Simulation summary

## wurtzite zinc oxide (P63mc), Cu–N complex (Cu_Zn–N_O)
DFT-HSE06 results
remark: shallow levels aren't counted
most positive stable charge state: 3 e
lowest stable charge state: -1 e

## 3C-SiC (F-43m), vacancy of C next to interstitial H
DFT-HSE06 results
remark: the atom fills the vacancy; shallow levels aren't counted
most positive stable charge state: 3 e

## rutile titanium dioxide (P42/mnm), Ga–Ga complex (Ga_Ti–Ga_Ti)
DFT-HSE06 results
remark: sensitive to the host's soft mode; Ga_Ti–Ga_Ti can rearrange into a lower defect; shallow levels aren't counted
most positive stable charge state: 0 e
lowest stable charge state: -2 e

## wurtzite gallium nitride, Sc–vacancy complex (Sc_Ga–Va_N)
DFT-HSE06 results
remark: shallow levels aren't counted
most positive stable charge state: 3 e
lowest stable charge state: -1 e

## baddeleyite (zirconium dioxide), F–Sr complex (F_O–Sr_Zr)
DFT-HSE06 results
remark: the host may rearrange around F_O–Sr_Zr(+2); shallow levels aren't counted
most positive stable charge state: 2 e

## alpha-quartz silica, F–vacancy complex (F_O–Va_Si)
DFT-HSE06 results
remark: shallow levels aren't counted
most positive stable charge state: 1 e

## rutile SnO2 (P42/mnm), Ga on Sn's site next to a vacancy of O
DFT-HSE06 results
remark: shallow levels aren't counted
most positive stable charge state: 2 e
lowest stable charge state: 1 e

## diamond cubic Si (Fd-3m), S on Si's site next to Te on Si's site
DFT-HSE06 results
remark: shallow levels aren't counted
most positive stable charge state: 2 e
lowest stable charge state: 0 e

## bixbyite indium(III) oxide (Ia-3), C–Mg complex (C_O–Mg_In)
DFT-HSE06 results
remark: C_O–Mg_In(+5) may not be converged; shallow levels aren't counted
most positive stable charge state: 5 e

## 2H-aluminum nitride, Zn–H complex (Zn_Al–H_i)
DFT-HSE06 results
remark: shallow levels aren't counted
most positive stable charge state: 1 e
lowest stable charge state: -2 e

## orthorhombic hafnia (Pca21), Si–Zr complex (Si_Hf–Zr_Hf)
DFT-HSE06 results
remark: shallow levels aren't counted
most positive stable charge state: 1 e
lowest stable charge state: -2 e

## zinc-blende aluminum arsenide (F-43m), vacant Al site (Va_Al)
DFT-HSE06 results
remark: v_Al(+1) can rearrange into a lower defect; v_Al can rearrange into a lower defect; shallow levels aren't counted
most positive stable charge state: 1 e

## monoclinic HZO (Pc), vacancy–H complex (Va_Hf–H_i), long-range-ordered alloy
DFT-HSE06 results
remark: the host may rearrange around v_Hf–H_i(+2); a lower state of v_Hf–H_i(+2) may be missing; shallow levels aren't counted
most positive stable charge state: 2 e

## tetragonal zirconium silicate (I41/amd), La replacing Zr (La_Zr)
DFT-HSE06 results
remark: shallow levels aren't counted
most positive stable charge state: 1 e
lowest stable charge state: -1 e

## cubic BAs (F-43m), As on B's site next to C on As's site
DFT-HSE06 results
remark: As_B–C_As(+1) can rearrange into a lower defect; As_B–C_As can rearrange into a lower defect; shallow levels aren't counted
most positive stable charge state: 1 e

## α-Al2O3 (R-3c), interstitial H
DFT-HSE06 results
remark: shallow levels aren't counted
most positive stable charge state: 1 e
lowest stable charge state: -1 e

## wurtzite beryllium oxide (P63mc), F–Li complex (F_O–Li_Be)
DFT-HSE06 results
remark: shallow levels aren't counted
most positive stable charge state: 1 e
lowest stable charge state: -2 e

## β-silicon nitride, Mg–Si complex (Mg_Si–Si_N)
DFT-HSE06 results
remark: shallow levels aren't counted
most positive stable charge state: 3 e
lowest stable charge state: -3 e

## hexagonal germania, F replacing O (F_O)
DFT-HSE06 results
remark: shallow levels aren't counted
most positive stable charge state: 1 e
lowest stable charge state: -1 e

## hexagonal La2O3 (P-3m1), Hf on La's site next to interstitial H
DFT-HSE06 results
remark: shallow levels aren't counted
most positive stable charge state: 2 e

## β-gallium(III) oxide (C2/m), Mg–Sn complex (Mg_Ga–Sn_Ga)
DFT-HSE06 results
remark: shallow levels aren't counted
most positive stable charge state: 1 e
lowest stable charge state: 0 e

## zinc-blende cadmium telluride, Na–Na complex (Na_Cd–Na_Cd)
DFT-HSE06 results
remark: a lower state of Na_Cd–Na_Cd(0) may be missing; shallow levels aren't counted
most positive stable charge state: 0 e

## zinc-blende SiGe, interstitial H atom (H_i), long-range-ordered alloy
DFT-HSE06 results
remark: shallow levels aren't counted
most positive stable charge state: 1 e
lowest stable charge state: -1 e

## zinc-blende GaAs (F-43m), Se on As's site next to Sn on Ga's site
DFT-HSE06 results
remark: shallow levels aren't counted
most positive stable charge state: 2 e
lowest stable charge state: 0 e